Computed values

DD-PBE0 on HSE06 geometries gives Al-site Ca adjacent to Al-site Ca (Ca_Al–Ca_Al) in alpha-Al2O3 (R-3c) (charge -1, spin 1/2, about C1 symmetry, nucleus: Al with 6 O at 1.85 to 1.98 Å, 2.76 Å from the atom with the most spin) an e²qQ/h of ²⁷Al of -2.64 MHz and a ∫(ρ↑ − ρ↓) dV over the atom's Voronoi cell of -0.005 electrons. DD-PBE0 on HSE06 geometries predicts that Al-site Li adjacent to N-site S (Li_Al–S_N) in AlN (charge +1, spin 1, about Cs symmetry, nucleus: Al with 4 N at 1.87 to 1.89 Å, 1.89 Å from the atom with the most spin, mean of 4 alike) has an e²qQ/h of ²⁷Al of -3.62 MHz and a ∫(ρ↑ − ρ↓) dV over the atom's Voronoi cell of -0.003 electrons.